DFT results

t-zirconia was studied in PBE (remark: doubtful), where its harmonic mean of the directional hole effective masses equals 1.510 m0.
Within mBJ, TiSiC$_{2}$ (P6$_{3}$mc, no. 186) (under biaxial strain of -1.5% in the (0001) plane) is found to have a harmonic mean of the directional hole effective masses of 0.631 m0.
Within PBE+D3(BJ), Ge$_{5}$SiN$_{8}$ (R$\bar{3}$m, no. 166) is found to have a harmonic mean of the directional hole effective masses of 0.778 m0.
WMoS3Se (P3m1) (-3% uniaxial strain along [1-100]) was studied in GFN1-xTB (tight binding), where its harmonic mean of the directional hole effective masses equals 0.834 m0, its elastic strain energy equals 8.796 meV per atom and its uniaxial tensile stress (negative in compression) equals -5.439 GPa.
Within PBEsol, iron disulfide (FeS$_{2}$) (Pnnm, no. 58) (in the unit cell of FeSe$_{2}$) (remark: doubtful: the gap is so narrow that the bands may be inverted) is found to have a harmonic mean of the directional hole effective masses of 1.855 m0.
A 2D form of InGaSSe was studied in PBE, where its harmonic mean of the directional hole effective masses equals 0.300 m0.
Within revTPSS, Rh2O3 (R-3c) (+1% biaxial strain in the (10-10) plane) is found to have a harmonic mean of the directional hole effective masses of 2.680 m0.
Na$_{4}$Br$_{3}$Cl (Pm$\bar{3}$m, no. 221) was studied in SCAN, where its harmonic mean of the directional hole effective masses equals 1.065 m0.
Within PBE, Ba$_{3}$ZrSn$_{2}$O$_{9}$ (P4/mmm, no. 123) (under biaxial strain of -1.2% in the (001) plane) is found to have a harmonic mean of the directional hole effective masses of 1.772 m0, an elastic strain energy of 4.360 meV per atom and a mean in-plane stress σ$_{∥}$ (positive = tensile) of -3.768 GPa.
Within LDA, NaLi$_{7}$O$_{4}$ (R$\bar{3}$m, no. 166) is found to have a harmonic mean of the directional hole effective masses of 3.106 m0.
Within LAK, Sc2AlN3 (Imm2) is found to have a harmonic mean of the directional hole effective masses of 2.093 m0.
cubic perovskite yttrium orthoaluminate was studied in PBEsol, where its harmonic mean of the directional hole effective masses equals 0.731 m0, its Hill shear modulus equals 149.9 GPa, its aggregate Young's modulus Y (VRH) equals 364.9 GPa, its elastic stiffness c11 equals 406.4 GPa and its elastic stiffness c12 equals 119.7 GPa.
HfPtS$_{4}$ (P2/m, no. 10) (uniaxial strain ∥ [001]: +1.6%) was studied in PBE+D3(BJ), where its harmonic mean of the directional hole effective masses equals 0.638 m0, its elastic strain energy equals 1.270 meV per atom and its uniaxial tensile stress (negative in compression) equals 1.392 GPa.
Within PW91, TiSiO4 (C2221) (remark: doubtful) is found to have a harmonic mean of the directional hole effective masses of 1.770 m0.
Within PBEsol, Ti2Ni2AlSb (R3m) (-0.8% biaxial strain in the (0001) plane) is found to have a harmonic mean of the directional hole effective masses of 0.752 m0, an elastic strain energy of 1.943 meV per atom and a mean in-plane stress σ$_{∥}$ (positive = tensile) of -2.253 GPa.
Within PBE, NaLaHf$_{2}$O$_{6}$ (P4/mmm, no. 123) (under an applied pressure of 9 GPa) (remark: doubtful) is found to have a harmonic mean of the directional hole effective masses of 1.642 m0.
Within PBEsol, Si$_{3}$GeO$_{8}$ (C2/m, no. 12) is found to have a harmonic mean of the directional hole effective masses of 1.257 m0.
WMoS$_{4}$ (R3m, no. 160) (under biaxial strain of +3% in the (0001) plane) was studied in PBE+D3(BJ), where its harmonic mean of the directional hole effective masses equals 0.549 m0, its elastic strain energy equals 25.92 meV per atom and its mean in-plane stress σ$_{∥}$ (positive = tensile) equals 7.883 GPa.
Within PBE, LuInGaAlO$_{6}$ (Cm, no. 8) (uniaxial strain ∥ [010]: +1.2%) (remark: doubtful) is found to have a harmonic mean of the directional hole effective masses of 2.401 m0.
WMo$_{3}$Se$_{2}$Te$_{6}$ (Cm, no. 8) (uniaxially strained by -1.5% along [010], zero transverse strain) was studied in rev-vdW-DF2, where its harmonic mean of the directional hole effective masses equals 2.523 m0, its elastic strain energy equals 2.578 meV per atom and its uniaxial tensile stress (negative in compression) equals -2.211 GPa.
Within LDA, Cu$_{2}$SnWO$_{6}$ (R$\bar{3}$, no. 148) (remark: doubtful) is found to have a harmonic mean of the directional hole effective masses of 4.956 m0.
Within LDA, vacancy-ordered double perovskite rubidium hexachlorotellurate (under biaxial strain of -2.4% in the (001) plane) is found to have a harmonic mean of the directional hole effective masses of 1.136 m0, an elastic strain energy of 4.994 meV per atom and a mean in-plane stress σ$_{∥}$ (positive = tensile) of -1.025 GPa.
silica (SiO$_{2}$) (I$\bar{4}$m2, no. 119) (under biaxial strain of +1.5% in the (100) plane) was studied in PBEsol (remark: doubtful), where its harmonic mean of the directional hole effective masses equals 2.671 m0.
Cs$_{2}$SnPbCl$_{6}$ (P4/mmm, no. 123) was studied in PBEsol, where its harmonic mean of the directional hole effective masses equals 0.108 m0.
Within r2SCAN, a 2D form of WMoS$_{2}$Te$_{2}$ (in-plane strain: +3%, biaxial) is found to have a harmonic mean of the directional hole effective masses of 3.274 m0, an elastic strain energy of 22.32 meV per atom and a mean in-plane 2D stress (positive = tensile) of 3.539 N/m.
Within PBEsol, Ba$_{3}$SrZr$_{2}$O$_{8}$ (Amm2, no. 38) (remark: doubtful) is found to have a harmonic mean of the directional hole effective masses of 1.670 m0.
HfSi$_{4}$C$_{5}$ (I$\bar{4}$m2, no. 119) was studied in PBEsol (remark: doubtful), where its harmonic mean of the directional hole effective masses equals 0.662 m0.
Within LDA, In$_{2}$GaAl$_{4}$P$_{7}$ (Imm2, no. 44) is found to have a harmonic mean of the directional hole effective masses of 0.349 m0.
Within LDA, In2GeSiO7 (Cm) (remark: doubtful) is found to have a harmonic mean of the directional hole effective masses of 2.386 m0.
Within PBEsol, beryllium carbide (Be$_{2}$C) (Fm$\bar{3}$m, no. 225) is found to have a harmonic mean of the directional hole effective masses of 0.298 m0.
NaY$_{2}$FeO$_{6}$ (R$\bar{3}$, no. 148) (uniaxial strain ∥ [0001]: +3%) was studied in r2SCAN, where its harmonic mean of the directional hole effective masses equals 3.302 m0, its maximum spin magnetic moment on a single atom equals 2.616 μB, its elastic strain energy equals 4.767 meV per atom and its uniaxial tensile stress (negative in compression) equals 4.504 GPa.
Within LDA, Al2 Ga1 In1 Se6 (Cm, no. 8) (-1.2% equibiaxial strain in (001)) (remark: doubtful) is found to have a harmonic mean of the directional hole effective masses of 0.641 m0.